We ran r²SCAN+rVV10 on AlMe2(OiPr) adsorbed on bare anatase TiO2(101) (molecular adsorption, coverage 0.86 nm⁻²) and found that its shortest adsorbate–surface O–Ti distance is 2.03 Å, its shortest adsorbate–surface Al–O distance is 1.86 Å, its largest change in Al-O bond length on adsorption is 0.184 Å, its largest change in C-O bond length on adsorption is 0.050 Å and its largest change in Al-C bond length on adsorption is 0.042 Å.
When H₂O/TiC(100), clean surface (molecular adsorption, coverage 0.82 nm⁻²) is calculated with vdW-DF2, the shortest adsorbate–surface O–Ti distance is 2.38 Å.
When hexafluoroacetylacetone (enol) adsorbed on TiN(111), with a full layer of O in the places of the next N (molecular adsorption, coverage 1.08 nm⁻²) is calculated with rev-vdW-DF2 (remark: an idealized termination; a bond of the surface opens), the shortest adsorbate–surface O–Ti distance is 1.90 Å.
When H₂O on the bare titanium (0001) surface (molecular adsorption, coverage 0.84 nm⁻²) is calculated with r²SCAN+rVV10 (remark: the slab's magnetism is unchecked; the slab's magnetism is probably much exaggerated; at best metastable, as a reacted form is lower in r2SCAN+rVV10), the shortest adsorbate–surface O–Ti distance is 2.21 Å and the largest change in O-H bond length on adsorption is 0.009 Å.
We ran RPBE on O₂ on clean C54-TiSi₂(001) (molecular adsorption, coverage 0.64 nm⁻²) (remark: the thin slab distorts; the surface is metastable, as it has a lower form; at best metastable, as a reacted form is lower in r2SCAN+rVV10) and found that its shortest adsorbate–surface O–Ti distance is 1.92 Å.